1. Sn₂AuNi₃Sb in No. 8, (001) in-plane biaxial strain of +3%: PBEsol calculated band-gap energy 0.00 eV
2. Hf₃SSe₃Te₂ in No. 8, -2.25% axial strain along [010] at fixed cross-section: MS1 calculated band-gap energy 0.00 eV
3. Mo₄WNb₂ in No. 42, P = 6 GPa: MS-PBEl calculated band-gap energy 0.00 eV
4. Ge₃SnSe₂Te₂ in No. 99: WC calculated band-gap energy 0.35 eV
5. Cs2NaLi2Br5 in P1: PBEsol calculated band-gap energy 4.14 eV
6. NiCo₄RuTa₄ in No. 123: r2SCAN calculated band-gap energy 0.00 eV
7. GaTlZnSe₂Te₂ in No. 5, using the ZnInGaSe₂Te₂ cell parameters: HSE03 calculated band-gap energy 0.73 eV
8. AuIn2SnBi in P3m1, +3% biaxial strain in the (0001) plane, other dimensions held: PBEsol calculated band-gap energy 0.00 eV
9. GdLa₆Se₈ in No. 225, -3.6% (001) biaxial strain, out-of-plane dimension fixed: HSE06 calculated band-gap energy 0.00 eV
10. MnNa₂TeO₆ in No. 146, ferromagnetic order: r2SCAN calculated band-gap energy 2.29 eV
11. SrTiO3 in R-3c: HISS (remark: doubtful) calculated band-gap energy 4.13 eV [experimental value: SrTiO3 (perovskite): band gap = 3.2 eV (approximate value)]
12. Cr₂KF₇ in No. 65: HSE06 (remark: not the ground state) calculated band-gap energy 3.18 eV
13. NiAuIn in Imma, +1.6% uniaxial strain along [010], other dimensions held: WC calculated band-gap energy 0.00 eV
14. Ga₄PAsSb₂ in No. 38, P = 1.5 GPa: HSE06 calculated band-gap energy 0.80 eV
15. NiAuF₆ in No. 143: r2SCAN calculated band-gap energy 0.00 eV
16. WCoP₂ in No. 194: PBEsol+DMFT calculated band-gap energy 0.00 eV